DFT results

## C$_4$H$_2$N$_2$S$_4$ (P2$_1$/c, monoclinic), at a pressure of 4.5 GPa
r2SCAN-L results
N(E) within ~0.4 eV of E$_F$: 0.203 states/eV per atom

## ZrFe2Sn (Fm-3m)
DFT (PBEsol) results
longitudinal sound speed in the polycrystalline material: 6.042 km s⁻¹
polycrystalline transverse sound velocity: 3.427 km s⁻¹
Θ$_D$ (elastic): 464.0 K

## molybdenum cobalt silicide (MoCoSi) (P4/nmm, tetragonal)
PET-OMat-S (machine-learned potential) results
B$_0$: 232 GPa

## gallium titanium oxide (Ga$_4$TiO$_8$) (C2/m, monoclinic), shear strain of +4.5% between the [001] and [010] directions
PET-OMat-S (machine-learned potential) results
strain energy E$_s$: 5.470 meV/atom
τ$_{shear}$: 3.331 GPa

## C$_4$H$_6$Se (C2/c, monoclinic)
r2SCAN+D3(BJ) results
density ρ: 1.841 g/cm^3
average nearest-neighbor distance: 1.189 angstrom
cell length b: 7.431 angstrom
c: 9.700 angstrom
interaxial angle β in the conventional cell: 100.3 °
average distance from the Se site to its first coordination shell: 1.764 angstrom

## magnesium molybdenum tungsten nitride (Mg$_4$Mo$_3$WN$_8$) (Imm2, orthorhombic)
GW (G₀W₀@r2SCAN) results
calculated smallest valence-to-conduction band gap at the same k-point: 2.226 eV

## SnGe4S3Te2 (I4mm)
SevenNet-0 (machine-learned potential) results
atomic volume: 25.7 Å³/atom

## rhodium lithium zinc germanide (Rh$_8$Li$_3$ZnGe$_4$) (I4/mmm, tetragonal)
DFT (LDA) results
N(E) within ~0.4 eV of E$_F$: 0.274 states/eV per atom

## rhombohedral BaTiO3 (R3m)
hybrid DFT (HSE06) results
remark: doubtful: it includes the strain energy of another functional's geometry
enthalpy of formation: -3.28 eV atom⁻¹
measured: BaTiO3 (P4mm): formation enthalpy = -1659.8 kJ/mol (298 K)

## LaFe$_2$Sn intermetallic (P6$_3$/mmc, hexagonal)
DFT (LDA) results
C13: 52.63 GPa
C33: 101.9 GPa
C44: 31.22 GPa
highest spin magnetic moment among all atomic sites: 1.627 μB
MCA energy (positive for easy-axis anisotropy): 0.108 meV/atom
volumetric magnetocrystalline anisotropy K$_{mc}$ (positive for easy axis, negative for easy plane): 0.870 MJ/m³

## barium palladium antimonide (BaPdSb$_2$) (Cmcm, orthorhombic)
TM results
remark: doubtful: it includes the strain energy of another functional's geometry
enthalpy of formation: -0.85 eV atom⁻¹

## tantalum molybdenum nitride (TaMoN$_2$) (Pmma, orthorhombic)
DFT (PBEsol) results
lowest zone-centre optic mode frequency (negative when imaginary): 138.2 1/cm